r2SCAN run on interfacial Ge in the Ru(0001)/Ti-TiN(111) coincidence interface (Ti-terminated TiN), one solute per 1.01 nm² of interface, lattice-matched at 16:13 surface cells with a 13.9° twist, mismatch strain of 0.3% and 0.3% taken up by TiN (remark: not checked against measurements; an idealized interface, with no sites tried inside the TiN) finished: solute segregation energy to the lowest-energy site from a substitutional site in bulk Ru (negative if bound) = -0.69 eV
r2SCAN run on Rh in hcp Ru at the symmetric tilt grain boundary with boundary plane (10-12) and rotation axis [1-210], Ru substitutional site, 1.3 Å off the boundary plane, 1 solute/0.69 nm² (remark: this method missed its lab check) finished: energy of the segregated solute minus that of the solute on a substitutional site in bulk Ru = -0.01 eV